Calculated properties

Calculations on C6H20N6O8Pt (space group P-1, No. 2) with r2SCAN+rVV10 shifted to the HSE06 gap yield a refractive index at 27° from [001] at a wavelength of 589 nm of 1.60, a refractive index at 589 nm in a direction 52° from the a axis of 1.65 and a refractive index at 589 nm in a direction 38° from the a axis of 1.82.

With r2SCAN shifted to the HSE06 gap, we obtain for AuAsP2O8 (space group C2/m, No. 12) a refractive index at 589 nm in a direction 34° from the a axis of 1.73, a refractive index at 589 nm for light polarized along b of 1.73 and a refractive index at 44° from [001] at a wavelength of 589 nm of 1.83.

With r2SCAN+U+rVV10 shifted to the HSE06 gap, we obtain for NaTiSnCl6 (space group C2/c) a refractive index at 589 nm in a direction 38° from the a axis of 2.05, a refractive index at 38° from [001] at a wavelength of 589 nm of 2.07 and a refractive index at 589 nm for light polarized along b of 2.08.

Calculations on SrCaPb (space group Pnma, No. 62) with r2SCAN shifted to the HSE06 gap with spin–orbit coupling yield a n (E ∥ a, λ = 589 nm) of 3.66, a refractive index at 589 nm for light polarized along b of 3.46 and a refractive index n_c at 589 nm of 3.81.

With r2SCAN shifted to the HSE06 gap, we obtain for RbLiGd2S4 (space group Cmcm, No. 63) a n (E ∥ a, λ = 589 nm) of 2.39, a refractive index at 589 nm for light polarized along b of 2.32 and a refractive index n_c at 589 nm of 2.36.

Calculations on Ba3InBi3 (space group P63/m, No. 176) with r2SCAN+rVV10 shifted to the HSE06 gap yield a n_⊥c (λ = 589 nm) of 3.82 and a refractive index n_c at 589 nm of 2.79.

With r2SCAN+U shifted to the HSE06 gap, we obtain for LiCaMoF6 (space group P42nm, No. 102) a n_⊥c (λ = 589 nm) of 1.52 and a refractive index n_c at 589 nm of 1.55.

With r2SCAN+rVV10 shifted to the HSE06 gap, we obtain for C4H2N3S2 (space group P-1, No. 2) a refractive index for 589 nm light polarised at an angle of 10° to the b-axis of 1.12, a n(589 nm) nearly ⊥ bc of 0.04 and a refractive index at 17° from [001] at a wavelength of 589 nm of 2.48.

With r2SCAN+rVV10 shifted to the HSE06 gap, we obtain for Ag2Al2Te3Se (space group C2, No. 5) a refractive index at 31° from [001] at a wavelength of 589 nm of 2.95, a refractive index at 589 nm for light polarized along b of 2.95 and a refractive index at 589 nm in a direction 58° from the a axis of 3.00.

Calculations on K2Lu(CO3)(PO4) (space group P21/m, No. 11) with r2SCAN shifted to the HSE06 gap yield a refractive index at 589 nm for light polarized along b of 1.52, a refractive index at 589 nm in a direction 12° from the a axis of 1.56 and a refractive index at 12° from [001] at a wavelength of 589 nm of 1.58.

Calculations on Cd2(SeO3)F2 (space group Pnma, No. 62) with r2SCAN shifted to the HSE06 gap yield a n (E ∥ a, λ = 589 nm) of 1.79, a refractive index at 589 nm for light polarized along b of 1.83 and a refractive index n_c at 589 nm of 1.73.

Calculations on C4H8N2O5 (space group Pnma, No. 62) with r2SCAN+rVV10 shifted to the HSE06 gap yield a n (E ∥ a, λ = 589 nm) of 1.74, a refractive index at 589 nm for light polarized along b of 1.45 and a refractive index n_c at 589 nm of 1.73.

With r2SCAN+U+rVV10 shifted to the HSE06 gap, we obtain for MnHfBr6 (space group P-31c) a n_⊥c (λ = 589 nm) of 2.10 and a refractive index n_c at 589 nm of 2.06.

Calculations on CsTlSnBr6 (space group P312, No. 149) with r2SCAN+rVV10 shifted to the HSE06 gap yield a n_⊥c (λ = 589 nm) of 1.91 and a refractive index n_c at 589 nm of 1.85.

Calculations on RbPrSeS (space group R3m, No. 160) with r2SCAN+rVV10 shifted to the HSE06 gap yield a n_⊥c (λ = 589 nm) of 2.41 and a refractive index n_c at 589 nm of 2.25.

With r2SCAN+rVV10 shifted to the HSE06 gap, we obtain for NaMgSb (space group P4/nmm, No. 129) a n_⊥c (λ = 589 nm) of 3.49 and a refractive index n_c at 589 nm of 3.32.

With r2SCAN+rVV10 shifted to the HSE06 gap, we obtain for Cs3Rb2Cl3F2 (space group I4/mmm, No. 139) a n_⊥c (λ = 589 nm) of 1.55 and a refractive index n_c at 589 nm of 1.54.

With r2SCAN shifted to the HSE06 gap, we obtain for BiMgIO6 (space group P312, No. 149) a n_⊥c (λ = 589 nm) of 2.17 and a refractive index n_c at 589 nm of 2.18.

With r2SCAN+rVV10 shifted to the HSE06 gap, we obtain for BiSbTe3 (space group P21/m, No. 11) a refractive index at 589 nm for light polarized along b of 5.18, a refractive index at 589 nm normal to the bc plane of 5.36 and a refractive index n_c at 589 nm of 6.38.

With r2SCAN shifted to the HSE06 gap, we obtain for ScIn3S6 (space group P21/m, No. 11) a refractive index at 41° from [001] at a wavelength of 589 nm of 3.01, a refractive index at 589 nm for light polarized along b of 3.17 and a refractive index at 589 nm in a direction 19° from the a axis of 3.25.

Calculations on Ac2AsH2Cl (space group P-3m1, No. 164) with r2SCAN shifted to the HSE06 gap yield a n_⊥c (λ = 589 nm) of 2.95 and a refractive index n_c at 589 nm of 2.84.

Calculations on Rb2GeO2Se (space group C2/m, No. 12) with r2SCAN+rVV10 shifted to the HSE06 gap yield a refractive index at 589 nm for light polarized along b of 1.74, a refractive index approximately perpendicular to (001) at a wavelength of 589 nm of 1.80 and a refractive index at 589 nm in a direction 9° from the a axis of 1.96.

With r2SCAN+rVV10 shifted to the HSE06 gap, we obtain for Rb3Dy3ZrS8 (space group R-3m, No. 166) a n_⊥c (λ = 589 nm) of 2.41 and a refractive index n_c at 589 nm of 2.21.

Calculations on Na2H4Te2O7 (space group P-1, No. 2) with r2SCAN shifted to the HSE06 gap yield a refractive index for 589 nm light polarised at an angle of 33° to the b-axis of 1.69, a refractive index at 589 nm in a direction 31° from the a axis of 1.78 and a refractive index at 26° from [001] at a wavelength of 589 nm of 1.88.

With r2SCAN+rVV10 shifted to the HSE06 gap, we obtain for Sr2AuAs (space group R-3m, No. 166) a n_⊥c (λ = 589 nm) of 3.80 and a refractive index n_c at 589 nm of 3.97.

With r2SCAN shifted to the HSE06 gap, we obtain for magnesium metaborate (MgB2O4) (space group Pbcn, No. 60) a n (E ∥ a, λ = 589 nm) of 1.66, a refractive index at 589 nm for light polarized along b of 1.64 and a refractive index n_c at 589 nm of 1.57. In experiments on MgB2O4 (phase not stated), the refractive index is 1.605 (at 589 nm, least principal value).

With r2SCAN+rVV10 shifted to the HSE06 gap, we obtain for NdPaSe4 (space group C2/m, No. 12) a n(589 nm) nearly ⊥ bc of 2.55, a refractive index at 5° from [001] at a wavelength of 589 nm of 3.17 and a refractive index at 589 nm for light polarized along b of 3.18.

With r2SCAN shifted to the HSE06 gap with spin–orbit coupling, we obtain for Sr4BiPI2 (space group P2/m, No. 10) a refractive index at 589 nm for light polarized along b of 2.65, a refractive index at 589 nm normal to the ab plane of 2.70 and a n (E ∥ a, λ = 589 nm) of 2.89.

Calculations on V2MoSiO6 (space group P1, No. 1) with r2SCAN+U shifted to the HSE06 gap yield a refractive index at 589 nm in a direction 47° from the a axis of 2.41, a refractive index at 28° from [001] at a wavelength of 589 nm of 2.60 and a refractive index for 589 nm light polarised at an angle of 28° to the b-axis of 3.01.

Calculations on K2CuBr5 (space group I4mm, No. 107) with r2SCAN+rVV10 shifted to the HSE06 gap yield a n_⊥c (λ = 589 nm) of 0.73 and a refractive index n_c at 589 nm of 1.64.

Calculations on KTh2(PO4)3 (space group C2/c) with r2SCAN shifted to the HSE06 gap yield a refractive index at 34° from [001] at a wavelength of 589 nm of 1.71, a refractive index at 589 nm for light polarized along b of 1.73 and a refractive index at 589 nm in a direction 46° from the a axis of 1.74.

Calculations on CdMn3Br8 (space group R-3m, No. 166) with r2SCAN+U+rVV10 shifted to the HSE06 gap yield a n_⊥c (λ = 589 nm) of 2.02 and a refractive index n_c at 589 nm of 1.97.